Calculated properties

Within rev-vdW-DF2, substitutional As at a site 4.2 Å below the Ru(0001) surface is found to have a z(As) − z(top atoms of clean surface) of -4.21 Å, an As off-centering distance of 0.02 Å, a shortest As–Ru distance of 2.67 Å, a QTAIM charge of As of -0.08 e and a Δr_max (host atoms) of 0.05 Å.

one As atom filling a single Ru vacancy 4.2 Å beneath the Al/Ru-terminated (110) facet of RuAl was studied in rev-vdW-DF2, where its z(As) − z(top atoms of clean surface) equals -4.01 Å, its As off-centering distance equals 0.21 Å, its shortest As–Al distance equals 2.65 Å, its shortest As–Ru distance equals 2.73 Å, its QTAIM charge of As equals -0.92 e and its Δr_max (host atoms) equals 0.26 Å.

one As-for-Al substitution 1.1 Å deep in Al₃Ti(110) with Al termination was studied in rev-vdW-DF2, where its z(As) − z(top atoms of clean surface) equals -0.95 Å, its As off-centering distance equals 0.16 Å, its shortest As–Ti distance equals 2.61 Å, its shortest As–Al distance equals 2.79 Å, its QTAIM charge of As equals -1.35 e and its Δr_max (host atoms) equals 0.12 Å.